Simulation summary

[PBEsol] ordered EuAg3Al0.5Ga1.5 in P-6m2: lowest ω_opt(Γ) (< 0 if imaginary) = 44.15 cm-1
[PBEsol] zinc titanium nitride in I-42d, +4.5% (001) biaxial strain: atomic volume = 12.1 Å³/atom
[r2SCAN] HgZn3STe3 in R3m (remark: doubtful: the gap is so narrow that the bands may be crossed or inverted): calculated energy gap = 0.13 eV
[r2SCAN] GaAlB3N5 in R3m: atomic volume = 7.9 Å³/atom